Calculated properties

When In incorporated on the Sn sublattice (In(Sn)) in SrLa2Sn2 (No. 127) (1 in 12) is calculated with hybrid DFT (HSE06), the density of states within about 0.4 eV of the Fermi level is 0.611 states/eV per atom.

When Cd substituting for Sc in ScAu (Pm-3m) (1 in 16) is calculated with DFT (r2SCAN), the lattice constant a is 3.382 Å, the mean distance from the doped site to its 8 nearest neighbours is 3.060 Å and the change in volume per atom is -0.205 %.

When Zr2Br5Cl (Amm2) is calculated with HSE06+D3(BJ), the calculated widest gap near the Fermi level is 1.536 eV and the calculated gap between filled and empty levels is 0.981 eV.

We ran rVV10 on a sheet of GeTe (R-3m) (4 layers) and found that its calculated band gap is 0.0 eV. Experiment gives bulk GeTe (R3m) an optical gap of 0.5 eV.

We ran DFT (PBEsol) on Au incorporated on the Ni sublattice (Au(Ni)) in NbNi2Al (No. 123) (12.5% Au) and found that its density of states within about 0.4 eV of the Fermi level is 0.710 states/eV per atom.

When the (100) surface of IrB2 (Pmmn) (7.8 Å film) is calculated with TM, the work function is 5.2 eV.

When Ba2Pt2Ga2SnPbGe2 (C2) is calculated with DFT (r2SCAN), the mean distance from Sn to its 4 nearest neighbours is 2.838 Å and the mean distance from Pb to its 4 nearest neighbours is 2.884 Å.

When the (11-20) facet of lutetium oxyselenide (No. 194) (7.4 Å film) is calculated with vdW-DF-cx (remark: doubtful: it includes the strain energy of another functional's geometry), the surface energy is 1.3 J/m².

We ran DFT (r2SCAN) on a neutral Ag vacancy (V(Ag)) (site 1 of 3) in Ba6Ag5Ga (No. 12) (24-atom cell) and found that its density of states within about 0.4 eV of the Fermi level is 0.790 states/eV per atom.

We ran DFT-LDA on α′-Ag3In (Pm-3m) and found that its density of states within about 0.4 eV of the Fermi level is 0.302 states/eV per atom.

When a neutral C vacancy (site 2 of 2) in a sheet of ZnB2C8N8 (19-atom cell) is calculated with GAM (remark: doubtful), the electron affinity is 5.3 eV.

We ran DFT (PBEsol) on Ca2CrTaO6 (No. 12) (remark: not the ground state) and found that its largest spin moment on one atom is 2.398 μB.

We ran PBEsol+SOC on Re incorporated on the Zn sublattice (Re(Zn)) (site 1 of 3) in 6H-zinc sulfide (No. 186) (1 in 18) and found that its net spin moment of the cell is 1.012 μB, its largest spin moment on one atom is 0.551 μB and its largest orbital moment on one atom, in size is 0.073 μB.

We ran optB88-vdW on a 2D sheet of antimony telluride (No. 164) (1 layer) and found that its ionization energy is 5.3 eV.

We ran DFT (r2SCAN) on a neutral B vacancy (V(B)) in Ca2Rh6B (No. 225) (36-atom cell, from the pure elements) and found that its formation energy is 2.7 eV.

We ran PET-OMat-S (machine-learned potential) on Fe4Co3 (No. 139) and found that its lowest optical phonon at the zone centre (negative if imaginary) is 123.8 cm⁻¹.

We ran DFT-LDA on Bi incorporated on the Se sublattice (Bi(Se)) (site 7 of 7) in Mg3Zn4Se7 (No. 160) (1 in 21) (remark: doubtful: the moment doesn't fit the electron count, so bands are partly filled on this k-mesh) and found that its net spin moment of the cell is 0.779 μB and its largest spin moment on one atom is 0.245 μB.

When cadmium diarsenide (No. 92) is calculated with hybrid DFT (HSE06), the formation energy is -0.2 eV per atom. In the lab, CdAs2 (I4122) shows a formation enthalpy of -4.2 kcal/mol, or -0.0607 eV/atom (298 K).

We ran r2SCAN+D3(BJ)-ATM on As incorporated on the S sublattice (As(S)) (site 4 of 4) in RbSbS2 (No. 2) (1 in 16) (remark: doubtful: the result may have an error that comes from the set-up or the analysis) and found that its largest spin moment on one atom is 0.436 μB.

We ran DFT (PBEsol) on CsRbZn2P2 (No. 164) and found that its hole mass (harmonic mean over directions) is 0.185 m_e, its shear modulus (Hill average) is 26.83 GPa, its Young's modulus (Hill average) is 65.53 GPa, its elastic constant C11 is 105.4 GPa and its elastic constant C12 is 30.06 GPa.

We ran PBEsol+D3 on the (001) facet of lanthanum aluminate (No. 15) (11.3 Å film) and found that its ionization energy is 4.9 eV.

We ran vdW-DF2 on a neutral native Sn interstitial (Sn(i)) in SnSi4CGe4 (No. 119) (50-atom cell, from the pure elements) (remark: doubtful: it includes the strain energy of another functional's geometry) and found that its formation energy is 5.2 eV.

When the (010) facet of RuIrO4 (No. 65) (12.6 Å film) is calculated with DFT (r2SCAN), the surface energy is 1.6 J/m².

When Cu2CdIn2Se5 (Cm) is calculated with DFT (r2SCAN), the shortest distance between two atoms is 2.408 Å.

When Si incorporated on the B sublattice (Si(B)) in rubidium tetracyanoborate (No. 88) (1 in 4) is calculated with DFT (r2SCAN), the substitution energy is 2.7 eV.

We ran HSE12s on the (100) surface of Cu5Zn2Al (I4/mmm) (7.4 Å film) and found that its calculated band gap is 0.0 eV.

When Au incorporated on the Cu sublattice (Au(Cu)) (site 2 of 2) in Cu3In (No. 139) (1 in 24) is calculated with r2SCAN+D4+SOC (remark: doubtful: it includes the strain energy of another functional's geometry), the substitution energy is -0.2 eV.

When a neutral Ta vacancy (V(Ta)) in Zr5TaC2N4 (No. 187) (48-atom cell, from the pure elements) is calculated with r2SCAN+D3(BJ), the formation energy is 4.1 eV.

We ran SOGGA on a neutral interstitial O atom (O(i)) in ThP2S6 (No. 84) (36-atom cell, from the pure elements) (remark: doubtful: it includes the strain energy of another functional's geometry) and found that its formation energy is -2.5 eV.

When a neutral Au vacancy (V(Au)) in a sheet of AuCoF6 (32-atom cell) is calculated with DFT (r2SCAN), the height between the outermost atoms is 3.225 Å, the mean outward shift of the defect site's first shell of neighbours is 0.379 Å and the largest shift of a host atom is 0.658 Å.

When the (110) surface of LaAgZn2 (Fm-3m) (7.2 Å film) is calculated with HISS, the calculated band gap is 0.0 eV.

When Sc2PdAg (No. 123) is calculated with DFT (r2SCAN), the density of states within about 0.4 eV of the Fermi level is 0.737 states/eV per atom.